DFT results

crystal & symmetry & theory & remark & formation energy per atom [eV atom⁻¹] \\
\hline
Zr₅Sc₃Fe₂Co₆ & C2 & GAM & doubtful: it includes the strain energy of another functional's geometry & -0.1 \\
CaSrZnBi₂ & Cmc2₁ & GGA-PBEsol & - & -0.7 \\